[r2SCAN] SrCaPd₄In₂ in No. 187: plasma energy = 5.64 eV, rms electron group velocity at EF = 8.15 ×10⁵ m/s, ρλ = 13.2 ×10⁻¹⁶ Ω m², ωp,min = 3.85 eV, Drude plasma energy (maximum over directions) = 6.35 eV, ρ × λ (best axis) = 10.6 ×10⁻¹⁶ Ω m²
[r2SCAN] Sr₅Rh₂ in No. 15: plasma energy = 1.98 eV, rms electron group velocity at EF = 3.21 ×10⁵ m/s, ρλ = 42.5 ×10⁻¹⁶ Ω m², ωp,min = 1.56 eV, Drude plasma energy (maximum over directions) = 2.24 eV, ρ × λ (best axis) = 34.6 ×10⁻¹⁶ Ω m²
[r2SCAN] Sc₂AlGe in No. 11: plasma energy = 3.18 eV, rms electron group velocity at EF = 3.58 ×10⁵ m/s, ρλ = 18.1 ×10⁻¹⁶ Ω m², ωp,min = 1.85 eV, Drude plasma energy (maximum over directions) = 4.47 eV, ρ × λ (best axis) = 9.51 ×10⁻¹⁶ Ω m²
[r2SCAN] Y₂Co₂IrB₆ in No. 65: plasma energy = 2.70 eV, rms electron group velocity at EF = 2.77 ×10⁵ m/s, ρλ = 20.6 ×10⁻¹⁶ Ω m², ωp,min = 2.19 eV, Drude plasma energy (maximum over directions) = 3.13 eV, ρ × λ (best axis) = 16.3 ×10⁻¹⁶ Ω m²
[r2SCAN] AgIn₂ in No. 225: plasma energy = 8.20 eV, rms electron group velocity at EF = 13.4 ×10⁵ m/s, ρλ = 9.98 ×10⁻¹⁶ Ω m²
[r2SCAN] Ni₃Rh₂Ga₈ in No. 65: plasma energy = 4.70 eV, rms electron group velocity at EF = 5.23 ×10⁵ m/s, ρλ = 13.2 ×10⁻¹⁶ Ω m², ωp,min = 4.07 eV, Drude plasma energy (maximum over directions) = 5.57 eV, ρ × λ (best axis) = 9.56 ×10⁻¹⁶ Ω m²
[r2SCAN] CaCu₅ in No. 191: plasma energy = 6.50 eV, rms electron group velocity at EF = 8.05 ×10⁵ m/s, ρλ = 9.93 ×10⁻¹⁶ Ω m², ωp,min = 5.61 eV, Drude plasma energy (maximum over directions) = 7.98 eV, ρ × λ (best axis) = 6.96 ×10⁻¹⁶ Ω m²
[r2SCAN] MgZn6Ga6 in Immm: plasma energy = 6.61 eV, rms electron group velocity at EF = 9.96 ×10⁵ m/s, ρλ = 12.0 ×10⁻¹⁶ Ω m², ωp,min = 5.84 eV, Drude plasma energy (maximum over directions) = 7.33 eV, ρ × λ (best axis) = 10.2 ×10⁻¹⁶ Ω m²
[r2SCAN] Sr₂CaPd₂ in No. 71: plasma energy = 3.38 eV, rms electron group velocity at EF = 5.49 ×10⁵ m/s, ρλ = 24.3 ×10⁻¹⁶ Ω m², ωp,min = 2.94 eV, Drude plasma energy (maximum over directions) = 3.86 eV, ρ × λ (best axis) = 18.3 ×10⁻¹⁶ Ω m²
[r2SCAN] ZrTiNi₂ in No. 11: plasma energy = 3.00 eV, rms electron group velocity at EF = 2.93 ×10⁵ m/s, ρλ = 17.6 ×10⁻¹⁶ Ω m², ωp,min = 2.79 eV, Drude plasma energy (maximum over directions) = 3.29 eV, ρ × λ (best axis) = 14.8 ×10⁻¹⁶ Ω m²
[r2SCAN] Sr₃Mg₂In₄ in No. 12: plasma energy = 3.04 eV, rms electron group velocity at EF = 4.89 ×10⁵ m/s, ρλ = 27.3 ×10⁻¹⁶ Ω m², ωp,min = 2.65 eV, Drude plasma energy (maximum over directions) = 3.27 eV, ρ × λ (best axis) = 23.6 ×10⁻¹⁶ Ω m²
[r2SCAN] YSc₂In in No. 123: plasma energy = 2.63 eV, rms electron group velocity at EF = 2.79 ×10⁵ m/s, ρλ = 23.1 ×10⁻¹⁶ Ω m², ωp,min = 2.36 eV, Drude plasma energy (maximum over directions) = 2.76 eV, ρ × λ (best axis) = 20.8 ×10⁻¹⁶ Ω m²
[r2SCAN] La₅Rh₂Ag₂ in No. 64: plasma energy = 2.30 eV, rms electron group velocity at EF = 2.23 ×10⁵ m/s, ρλ = 23.4 ×10⁻¹⁶ Ω m², ωp,min = 1.90 eV, Drude plasma energy (maximum over directions) = 2.80 eV, ρ × λ (best axis) = 17.5 ×10⁻¹⁶ Ω m²
[r2SCAN] V₄FeRh in No. 123: plasma energy = 3.44 eV, rms electron group velocity at EF = 2.81 ×10⁵ m/s, ρλ = 13.6 ×10⁻¹⁶ Ω m², ωp,min = 2.90 eV, Drude plasma energy (maximum over directions) = 3.68 eV, ρ × λ (best axis) = 11.3 ×10⁻¹⁶ Ω m²
[r2SCAN] Ca6Cu2Sn in Immm: plasma energy = 1.71 eV, rms electron group velocity at EF = 2.68 ×10⁵ m/s, ρλ = 49.2 ×10⁻¹⁶ Ω m², ωp,min = 1.60 eV, Drude plasma energy (maximum over directions) = 1.77 eV, ρ × λ (best axis) = 44.4 ×10⁻¹⁶ Ω m²
[r2SCAN] Ta₂NbMo in No. 123: plasma energy = 7.77 eV, rms electron group velocity at EF = 6.03 ×10⁵ m/s, ρλ = 5.39 ×10⁻¹⁶ Ω m², ωp,min = 7.66 eV, Drude plasma energy (maximum over directions) = 7.82 eV, ρ × λ (best axis) = 5.23 ×10⁻¹⁶ Ω m²
[r2SCAN] HfRhGa₄ in No. 63: plasma energy = 4.04 eV, rms electron group velocity at EF = 6.08 ×10⁵ m/s, ρλ = 19.4 ×10⁻¹⁶ Ω m², ωp,min = 3.07 eV, Drude plasma energy (maximum over directions) = 5.05 eV, ρ × λ (best axis) = 13.0 ×10⁻¹⁶ Ω m²
[r2SCAN] Y₂Ni₂Pt in No. 71: plasma energy = 3.51 eV, rms electron group velocity at EF = 3.00 ×10⁵ m/s, ρλ = 13.1 ×10⁻¹⁶ Ω m², ωp,min = 3.08 eV, Drude plasma energy (maximum over directions) = 3.80 eV, ρ × λ (best axis) = 11.2 ×10⁻¹⁶ Ω m²
[r2SCAN+rVV10] LaYC in Pmmn: plasma energy = 2.67 eV, rms electron group velocity at EF = 3.08 ×10⁵ m/s, ρλ = 22.2 ×10⁻¹⁶ Ω m², ωp,min = 1.84 eV, Drude plasma energy (maximum over directions) = 3.28 eV, ρ × λ (best axis) = 14.8 ×10⁻¹⁶ Ω m²
[r2SCAN+rVV10] Cu7As in Pmmn: plasma energy = 5.93 eV, rms electron group velocity at EF = 7.44 ×10⁵ m/s, ρλ = 11.2 ×10⁻¹⁶ Ω m², ωp,min = 3.41 eV, Drude plasma energy (maximum over directions) = 7.27 eV, ρ × λ (best axis) = 7.13 ×10⁻¹⁶ Ω m²
[r2SCAN] NiPd4Au2 in Cmmm: plasma energy = 5.75 eV, rms electron group velocity at EF = 5.77 ×10⁵ m/s, ρλ = 9.87 ×10⁻¹⁶ Ω m², ωp,min = 4.74 eV, Drude plasma energy (maximum over directions) = 6.21 eV, ρ × λ (best axis) = 8.14 ×10⁻¹⁶ Ω m²
[r2SCAN] Ba₂CdAl₇ in No. 115: plasma energy = 3.50 eV, rms electron group velocity at EF = 6.87 ×10⁵ m/s, ρλ = 30.3 ×10⁻¹⁶ Ω m², ωp,min = 1.59 eV, Drude plasma energy (maximum over directions) = 4.14 eV, ρ × λ (best axis) = 22.4 ×10⁻¹⁶ Ω m²
[r2SCAN] Mg₂PdZnGa in No. 11: plasma energy = 5.29 eV, rms electron group velocity at EF = 8.35 ×10⁵ m/s, ρλ = 15.6 ×10⁻¹⁶ Ω m², ωp,min = 4.24 eV, Drude plasma energy (maximum over directions) = 6.51 eV, ρ × λ (best axis) = 10.6 ×10⁻¹⁶ Ω m²
[r2SCAN] Ca₂Rh₄ZnAs₃ in No. 115: plasma energy = 3.61 eV, rms electron group velocity at EF = 4.36 ×10⁵ m/s, ρλ = 18.0 ×10⁻¹⁶ Ω m², ωp,min = 3.45 eV, Drude plasma energy (maximum over directions) = 3.69 eV, ρ × λ (best axis) = 17.1 ×10⁻¹⁶ Ω m²